Calculated properties

| Compound | Space group | System | Method | Remark | Result |
|---|---|---|---|---|---|
| tetragonal In2Ir2Rh4BC | I4/mmm, No. 139 | cell parameters taken from Rh4Ni2In2BC | HSE06 | - | density of states within about 0.2 eV of the Fermi level 0.370 states/eV per atom |
| Sn5S6Te4 | P3m1 | - | LDA | - | density of states within about 0.4 eV of the Fermi level 0.326 states/eV per atom |
| tetragonal Cu2MgGeSe4 | I-4, No. 82 | - | HSE06 | - | lattice constant a 5.671 Å; lattice constant c 11.37 Å; density 4.904 g/cm³; mean distance to the nearest neighbour 2.422 Å |
| MnPt3Ni4 | P4/mmm | +1% biaxial strain in the (001) plane | r2SCAN | not the ground state; doubtful | volume 13.0 Å³/atom |
| LiScPdGe | P-43m | - | EV93 | - | density of states within about 0.4 eV of the Fermi level 0.462 states/eV per atom |
| Ag3SiTe4 | I-42m | on the lattice of Cu3SiTe4 | TM | - | density of states within about 0.2 eV of the Fermi level 0.485 states/eV per atom |
| orthorhombic Al5Co3Ti | Imm2, No. 44 | - | SevenNet-l3i5 (machine-learned potential) | doubtful: it relaxed to a cell whose proportions differ from the given one's by over 8% | shear modulus (Hill average) 18.64 GPa; Young's modulus (Hill average) 52.50 GPa; Poisson's ratio (Hill average) 0.408; longitudinal speed of sound in a polycrystal 5.231 km/s; transverse speed of sound in a polycrystal 2.057 km/s; elastic Debye temperature 281.0 K |
| Tl2GeSe3 | P-1 | - | PBEsol | - | volume 28.2 Å³/atom |
| cubic AuFe | Pm-3m, No. 221 | - | RPA@PBEsol | not the ground state; doubtful: it includes the strain energy of another functional's geometry | energy relative to the P4/mmm structure 55.09 meV/atom |
| tetragonal HfZr3CN3 | P4/mmm, No. 123 | - | PET-OMat-S (machine-learned potential) | - | lowest optical phonon at the zone centre (negative if imaginary) 165.9 cm⁻¹ |
| cubic ZnN | F-43m, No. 216 | - | vdW-DF3-opt2 | - | density of states within about 0.2 eV of the Fermi level 0.765 states/eV per atom; mean Fermi velocity 4.579 10⁵ m/s; shear modulus (Hill average) 22.08 GPa; Young's modulus (Hill average) 63.00 GPa; elastic constant C11 152.6 GPa; elastic constant C12 138.2 GPa |
| monoclinic Mn5B2 | C2/c, No. 15 | uniaxial strain ∥ [010]: +3% | r2SCAN | - | density of states within about 0.4 eV of the Fermi level 0.559 states/eV per atom; spin polarisation near the Fermi level -30.13 %; largest spin moment on one atom 3.316 μB; energy relative to the unstrained cell 8.642 meV/atom; uniaxial stress, positive in tension 6.360 GPa |
| tetragonal LaNaK2F6 | P4/mbm, No. 127 | - | r2SCAN | - | formation energy -3.50 eV/atom |
| MnFe2Pt2Pd5 | P4mm | - | PET-OMat-S (machine-learned potential) | - | volume 14.6 Å³/atom |
| InVO4 | Cmcm | - | r2SCAN | - | elastic Debye temperature 431.8 K |
| orthorhombic Ga2Mn3Ni3 | Pmmm, No. 47 | - | r2SCAN | not the ground state; doubtful | shear modulus (Hill average) 67.75 GPa; Young's modulus (Hill average) 175.4 GPa; Poisson's ratio (Hill average) 0.295; longitudinal speed of sound in a polycrystal 5.438 km/s; transverse speed of sound in a polycrystal 2.935 km/s; elastic Debye temperature 418.3 K |
| orthorhombic Zn5Mg2O7 | Imm2, No. 44 | - | PBEsol | - | volume 11.8 Å³/atom |
| tetragonal Cu2Ni5V | I4/mmm, No. 139 | +1.2% (001) biaxial strain | r2SCAN | - | lattice constant a 3.599 Å; lattice constant c 13.56 Å; density 8.913 g/cm³; mean distance to the nearest neighbour 2.457 Å; shortest distance from Ni to its first shell of neighbours 2.448 Å; longest distance from Ni to its first shell of neighbours 2.545 Å |
| monoclinic Ni3PtGe4 | Pm, No. 6 | [010] axis strained by +4.5%, remaining dimensions unchanged | r2SCAN | - | density of states within about 0.2 eV of the Fermi level 0.342 states/eV per atom; energy relative to the unstrained cell 17.12 meV/atom; uniaxial stress, positive in tension 8.305 GPa |
| monoclinic Al3B2As4Sb | Cm, No. 8 | - | HSE06 | - | computed band gap 1.44 eV |
| trigonal Mo2Zr4C3 | P3m1, No. 156 | - | HSE06 | - | computed band gap 0.00 eV |
| Hf4TiVN4 | Cm | - | r2SCAN | - | volume 12.7 Å³/atom |
| IrCu3Al4 | P4/mmm | - | MACE-MPA-0 (machine-learned potential) | - | bulk modulus 147 GPa |
| orthorhombic CoIr5Ta2 | Amm2, No. 38 | -1% (001) biaxial strain | r2SCAN | - | density of states within about 0.2 eV of the Fermi level 0.439 states/eV per atom; energy relative to the unstrained cell 6.335 meV/atom; mean in-plane stress, positive in tension -7.013 GPa |